{"compound": "(NH₄)₆K₃Mg₇Ru₂F₂₇", "space_group": "P-3", "method": "DFT-HSE06", "net magnetic moment μ [μB/atom]": 0.00}